Rh adatom on the Rh/Si-terminated (010) surface of MnP-type RhSi, bulk-truncated surface by r2SCAN (remark: this method missed its lab check on pure metals' adatoms; a lower path may exist) -> migration energy perpendicular to [100] 2.37 eV, activation energy for diffusion perpendicular to [100] (formation + migration), stoichiometric crystal at 300 °C 2.76 eV
TaN (P-6m2), Si migration by the vacancy mechanism, on N's site, paired with a vacancy of N by HSE06 on r2SCAN geometries (remark: not checked against measurements; a hybrid on so coarse a k-mesh is unreliable in a metal; activation energies built on it missed their lab check) -> migration barrier within the (001) plane 4.93 eV
cubic tantalum monocarbide (TaC) (Fm3̄m), vacancy-assisted Ag migration, substitutional on the C site, paired with V_C by HSE06 on r2SCAN geometries (remark: not checked against measurements; a hybrid on so coarse a k-mesh is unreliable in a metal; activation energies built on it missed their lab check) -> migration energy for three-dimensional diffusion 3.35 eV
Rh self-interstitial diffusion along a grain boundary in CsCl-type RhAl (Σ3 symmetric tilt, plane (112), axis [11̄0]) by r2SCAN (remark: not checked against measurements) -> barrier height for diffusive migration along [11̄0] 0.71 eV, barrier height for diffusive migration along [111̄] 1.34 eV, migration barrier along the easiest direction, referenced to bulk 0.16 eV, migration barrier in the easiest direction minus the bulk's, plus the segregation energy -2.55 eV
single nickel atom adsorbed on the Ni/Si-terminated (111) facet of Ni₃Si in the L12 phase, bulk-truncated surface by RPBE (remark: the same calculation in r2SCAN missed its lab check on pure metals' adatoms; a lower path may exist; uses lower magnetic states in which it wasn't relaxed) -> energy barrier to migration 0.29 eV, E_f + Em, stoichiometric, 300 °C 1.31 eV
TiC (Fm-3m), Cu migration by the vacancy mechanism, on C's site, paired with a vacancy of C by RPBE on r2SCAN geometries (remark: not checked against measurements; activation energies built on it missed their lab check) -> migration energy for three-dimensional diffusion 2.48 eV, peak energy of the highest impurity–vacancy exchange step, measured from the most strongly bound impurity–vacancy pair 1.06 eV
rock salt zirconium mononitride, N-vacancy-assisted migration of N-site C, path: the lowest for long-range travel by PBEsol (remark: not checked against measurements) -> E_mig 4.73 eV
titanium mononitride (TiN), Ti-vacancy-assisted migration of Ti-site Re, path: the lowest for long-range travel by r2SCAN (remark: not checked against measurements) -> E_mig 4.08 eV